Calculated properties

r2SCAN predicts that Hf6SnC (R-3) has an average volume per atom of 20 Å3/atom.
PBEsol gives Mg4NbSbAs6 (Cm) an average volume per atom of 27 Å3/atom.
r2SCAN gives CuNa5As2 (C2/m) an average volume per atom of 22 Å3/atom.
PBEsol gives Ba2SrCaS4 (Cmmm) an average volume per atom of 29 Å3/atom.
PBEsol gives Au9Ti (C2/m) an average volume per atom of 17 Å3/atom.
HSE06 predicts that Y2LuSc3Pd6 (Immm) has an average volume per atom of 20 Å3/atom.
rVV10 predicts that Pb2CaBr6 (C2/m) has an average volume per atom of 34 Å3/atom.
HSE06+D3 predicts that Hf2ZrS4Se2 (Cm) has an average volume per atom of 24 Å3/atom.